Crystal, Space group, System, Functional, Result, measured
(10-10)-oriented WZ InAs surface, -, 11.2 Å film, GGA-PBEsol, electron affinity 4.3 eV, "InAs (zincblende, F-43m): electron affinity 4.9 eV (298 K)"
InGaPAs, "P3m1, No. 156", "substitutional Cd impurity at the In site (next to 3 As and 1 P), 1 in 8", GGA-PBEsol, lattice constant a 4.030 Å; lattice constant c 13.56 Å; mean distance from the doped site to its 4 nearest neighbours 2.547 Å; change in volume per atom -0.862 %, -
GeSe2, "P-3m1, No. 164", "neutral O interstitial, 27-atom cell", GGA-PBE, density of states within about 0.4 eV of the Fermi level 0.269 states/eV per atom, -
TiO2-II, -, -, GGA-PBEsol, mean electronic relative permittivity 7.510, "TiO2 (rutile, P42/mnm): electronic permittivity 7.37 (weighted mean over directions)"